According to DFT (r2SCAN), La2Ni3RuGe4 (P-4m2) has a plasma frequency of 3.59 eV, a rms Fermi velocity of 4.48 ×10⁵ m/s, a resistivity times mean free path of 17.7 ×10⁻¹⁶ Ω m², a lowest plasma frequency of 1.56 eV, a highest plasma frequency of 4.26 eV and a resistivity times mean free path along best axis of 12.5 ×10⁻¹⁶ Ω m². According to DFT (r2SCAN), Ag8In2Al (C2/m) has a plasma frequency of 6.28 eV, a rms Fermi velocity of 10.4 ×10⁵ m/s, a resistivity times mean free path of 13.7 ×10⁻¹⁶ Ω m², a lowest plasma frequency of 5.52 eV, a highest plasma frequency of 7.34 eV and a resistivity times mean free path along best axis of 10.7 ×10⁻¹⁶ Ω m².